Computed values

Formula  Symmetry  System  Functional  Result
Sc32PtSb31  Im-3m  no spin  r2SCAN  theoretical band gap 0.00 eV
FeCo7  Fm-3m  -  r2SCAN  maximum on-site magnetic moment 2.93 μ_B; magnetic polarization J 2.06 T; modulus of the electron spin polarization P(EF) 59 %; energy advantage of parallel spin alignment over the best alternative arrangement 162 meV per magnetic atom
Ba3O7Ru2  I4/mmm  -  r2SCAN  elongation of the Wulff shape 1; flatness of the equilibrium crystal shape 1.99; Wulff area fraction of the main facet family 51 %; mean surface energy of the equilibrium morphology 0.71 J m-2; nanoparticle formation energy (size 5 nm) -2.099 eV/atom; Wulff crystal sphericity 0.81
Mg4Hg3PbSi8P16  I-4  -  HSE06 with spin-orbit coupling  Eg (HSE06+SOC) 0.00 eV